DFT results

Within r2SCAN+U+rVV10, the (10-11) surface of CsI3Ni (space group #194) (outermost layer half a layer of I, subsurface Ni and, on the other side, outermost layer half a layer of I, subsurface CsI) is found to have an averaged surface energy E_surf of 0.25 J/m2 and a tensile surface stress averaged over both faces and all in-plane directions of 0.2 N/m.

The (103) surface of Ag3Al2InSe6 (space group #82) (outermost layer 2 Se, subsurface Se and 3 Al and, on the other side, outermost layer 3 Ag, subsurface 2 Se) was studied in r2SCAN+rVV10, where its averaged surface energy E_surf equals 0.52 J/m2 and its tensile surface stress averaged over both faces and all in-plane directions equals 0.1 N/m.

Within r2SCAN meta-GGA, the (10-11) surface of C3Ga2Zr5 (space group #166) (outermost layer Zr, subsurface C, Ga, Zr and Zr and, on the other side, outermost layer Ga, subsurface Zr, Zr, C, C and Zr) is found to have an averaged surface energy E_surf of 2.05 J/m2 and a tensile surface stress averaged over both faces and all in-plane directions of 1.6 N/m.

The (102) surface of CaPtP (space group Pmc21) (ending in P over CaP and, on the other side, ending in Pt over CaPt) was studied in r2SCAN meta-GGA, where its averaged surface energy E_surf equals 1.10 J/m2 and its tensile surface stress averaged over both faces and all in-plane directions equals 1.0 N/m.

Within r2SCAN meta-GGA, the (100) surface of Pd2MnSn (space group Fm-3m) (ending in MnSn over 2 Pd and, on the other side, ending in 2 Pd over MnSn) is found to have an averaged surface energy E_surf of 1.44 J/m2 and a tensile surface stress averaged over both faces and all in-plane directions of 1.8 N/m.

The (001) surface of γ-trititanium pentaoxide (space group #15) (outermost layer O, subsurface Ti and O) was studied in r2SCAN meta-GGA, where its averaged surface energy E_surf equals 1.38 J/m2 and its tensile surface stress averaged over both faces and all in-plane directions equals 0.0 N/m.

Within r2SCAN meta-GGA, the (001) surface of In3La12Mg (space group #123) (outermost layer LaIn, subsurface 2 La, LaIn, 2 La and LaIn and, on the other side, outermost layer 2 La, subsurface LaMg) is found to have an averaged surface energy E_surf of 0.83 J/m2 and a tensile surface stress averaged over both faces and all in-plane directions of 1.0 N/m.

Within r2SCAN meta-GGA, the (001) surface of Y2Zr8O19 (space group P-4m2) (ending in O over Zr, O and O and, on the other side, ending in O over Zr, O, O and Y) is found to have an averaged surface energy E_surf of 1.51 J/m2, a height of occupied surface states above the valence-band maximum (VBM) of 0.25 eV and a tensile surface stress averaged over both faces and all in-plane directions of 1.8 N/m.

Within r2SCAN meta-GGA, the (10-10) surface of BaLaPd4Sn2 (space group #187) (outermost layer half a layer of BaPd2, subsurface LaPd2 and, on the other side, outermost layer half a layer of BaPd2, subsurface 2 Sn) is found to have an averaged surface energy E_surf of 1.05 J/m2 and a tensile surface stress averaged over both faces and all in-plane directions of 0.6 N/m.

The (011) surface of Al2GaY6 (space group #71) (outermost layer Ga, subsurface YAl and, on the other side, outermost layer YAl, subsurface 2 Y) was studied in r2SCAN meta-GGA, where its averaged surface energy E_surf equals 1.10 J/m2 and its tensile surface stress averaged over both faces and all in-plane directions equals 0.9 N/m.

The (001) surface of Au2In2La (space group #139) (outermost layer half a layer of Au, subsurface La and, on the other side, outermost layer half a layer of Au, subsurface 2 In) was studied in r2SCAN meta-GGA, where its averaged surface energy E_surf equals 1.18 J/m2 and its tensile surface stress averaged over both faces and all in-plane directions equals 0.6 N/m.

The (001) surface of O7VY3 (space group #20) (outermost layer O, subsurface O and YV and, on the other side, outermost layer Y, subsurface 3 O) was studied in r2SCAN meta-GGA, where its averaged surface energy E_surf equals 1.27 J/m2, its height of occupied surface states above the valence-band maximum (VBM) equals 0.36 eV and its tensile surface stress averaged over both faces and all in-plane directions equals 1.2 N/m.

The (001) surface of O6PbTi2 (space group #12) (outermost layer O, subsurface Pb and, on the other side, outermost layer O, subsurface Ti) was studied in r2SCAN meta-GGA, where its averaged surface energy E_surf equals 1.03 J/m2, its bulk CBM minus lowest unoccupied surface-state energy equals 0.56 eV and its tensile surface stress averaged over both faces and all in-plane directions equals 1.5 N/m.

The (001) surface of BaPtSn3 (space group #107) (outermost layer Ba, subsurface Sn and, on the other side, outermost layer Pt, subsurface 2 Sn) was studied in r2SCAN meta-GGA, where its averaged surface energy E_surf equals 0.83 J/m2 and its tensile surface stress averaged over both faces and all in-plane directions equals -0.7 N/m.

Within r2SCAN meta-GGA, the (10-11) surface of Hf2Ru3Sb2 (space group R3m) (ending in Sb over Ru, Hf, Ru, Sb and Ru and, on the other side, ending in Hf over Ru, Sb, Ru, Hf and Ru) is found to have an averaged surface energy E_surf of 2.01 J/m2 and a tensile surface stress averaged over both faces and all in-plane directions of 1.8 N/m.

Within r2SCAN meta-GGA, the (001) surface of ordered TiGe0.5Si0.5 (space group #38) (outermost layer Ti, subsurface Ge and, on the other side, outermost layer Ti, subsurface Si) is found to have an averaged surface energy E_surf of 1.70 J/m2 and a tensile surface stress averaged over both faces and all in-plane directions of 0.0 N/m.

Within r2SCAN meta-GGA, the (101) surface of AlIrPtTi (space group #119) (outermost layer half a layer of Pt, subsurface Ti and, on the other side, outermost layer half a layer of Pt, subsurface Al) is found to have an averaged surface energy E_surf of 2.32 J/m2 and a tensile surface stress averaged over both faces and all in-plane directions of 2.8 N/m.

Experimentally, Ag (phase not stated) has a mean surface energy of 1.12 J/m² (at melting point). The (10-11) surface of 4H-metallic silver (space group #194) (outermost layer Ag, subsurface Ag and Ag) was studied in r2SCAN meta-GGA, where its averaged surface energy E_surf equals 0.98 J/m2 and its tensile surface stress averaged over both faces and all in-plane directions equals 1.0 N/m.

Within r2SCAN+rVV10, the (011) surface of indium antimony telluride (space group #71) (outermost layer Te, subsurface In and Sb and, on the other side, outermost layer In, subsurface Te, In and Sb) is found to have an averaged surface energy E_surf of 0.54 J/m2 and a tensile surface stress averaged over both faces and all in-plane directions of 0.8 N/m.

The (011) surface of La5P4Se (space group Immm) (ending in La over P, La, P, La, P, La and P and, on the other side, ending in Se over La) was studied in r2SCAN+rVV10, where its averaged surface energy E_surf equals 1.15 J/m2 and its tensile surface stress averaged over both faces and all in-plane directions equals 0.5 N/m.

The (001) surface of BaGa2SiZn (space group #44) (outermost layer half a layer of Ba, subsurface Si and, on the other side, outermost layer half a layer of Ba, subsurface Ga) was studied in r2SCAN meta-GGA, where its averaged surface energy E_surf equals 0.95 J/m2 and its tensile surface stress averaged over both faces and all in-plane directions equals 1.5 N/m.

The (010) surface of B6TaV4 (space group #65) (outermost layer V, subsurface B and B) was studied in r2SCAN meta-GGA, where its averaged surface energy E_surf equals 3.84 J/m2 and its tensile surface stress averaged over both faces and all in-plane directions equals 1.7 N/m.

The (100) surface of B2 SmZn (outermost layer Zn, subsurface Sm and, on the other side, outermost layer Sm, subsurface Zn) was studied in r2SCAN meta-GGA, where its averaged surface energy E_surf equals 1.25 J/m2 and its tensile surface stress averaged over both faces and all in-plane directions equals 0.8 N/m.

The (110) surface of FePd5 (space group #65) (outermost layer Pd, subsurface Fe and, on the other side, outermost layer Pd, subsurface Pd and Pd) was studied in r2SCAN meta-GGA, where its averaged surface energy E_surf equals 1.90 J/m2 and its tensile surface stress averaged over both faces and all in-plane directions equals 1.8 N/m.

Within r2SCAN meta-GGA, the (10-11) surface of Al3Nb2Ni (space group #194) (outermost layer half a layer of Nb, subsurface 2 Al and, on the other side, outermost layer half a layer of Nb, subsurface NbAl) is found to have an averaged surface energy E_surf of 2.45 J/m2 and a tensile surface stress averaged over both faces and all in-plane directions of 1.9 N/m.

The (010) surface of NTiZr3 (space group #12) (outermost layer Zr, subsurface Zr and, on the other side, outermost layer ZrTiN, subsurface Zr) was studied in r2SCAN meta-GGA, where its averaged surface energy E_surf equals 1.70 J/m2 and its tensile surface stress averaged over both faces and all in-plane directions equals 1.5 N/m.

The (10-10) surface of In2LaPd4Sr (space group #187) (outermost layer half a layer of In, subsurface SrPd2 and, on the other side, outermost layer half a layer of In, subsurface LaPd2) was studied in r2SCAN meta-GGA, where its averaged surface energy E_surf equals 1.09 J/m2 and its tensile surface stress averaged over both faces and all in-plane directions equals 0.9 N/m.

Within r2SCAN meta-GGA, the (100) surface of La14MgIn (space group P4/mmm) (ending in 4 La over La3In and, on the other side, ending in La3Mg over 4 La) is found to have an averaged surface energy E_surf of 0.83 J/m2 and a tensile surface stress averaged over both faces and all in-plane directions of 0.7 N/m.

Within r2SCAN meta-GGA, the (001) surface of Ta4TiW3 (space group #47) (outermost layer TiTa, subsurface W and, on the other side, outermost layer W, subsurface Ta) is found to have an averaged surface energy E_surf of 2.77 J/m2 and a tensile surface stress averaged over both faces and all in-plane directions of 2.9 N/m.

The (001) surface of O12PtSr4Zr3 (space group #2) (outermost layer Sr2O2, subsurface 2 O and, on the other side, outermost layer 2 O, subsurface 2 Zr) was studied in r2SCAN meta-GGA, where its averaged surface energy E_surf equals 1.23 J/m2 and its tensile surface stress averaged over both faces and all in-plane directions equals 1.0 N/m.

Within r2SCAN+rVV10, the (11-1) surface of ordered CdGeAs1.5P0.5 (space group #5) (outermost layer CdAs, subsurface Ge and, on the other side, outermost layer As, subsurface CdGe) is found to have an averaged surface energy E_surf of 0.75 J/m2 and a tensile surface stress averaged over both faces and all in-plane directions of 0.9 N/m.

Within r2SCAN meta-GGA, the (100) surface of Ag3Ba4Ga (space group #25) (outermost layer Ba2AgGa, subsurface Ba2Ag2 and, on the other side, outermost layer Ba2Ag2, subsurface Ba2AgGa) is found to have an averaged surface energy E_surf of 0.53 J/m2 and a tensile surface stress averaged over both faces and all in-plane directions of 0.3 N/m.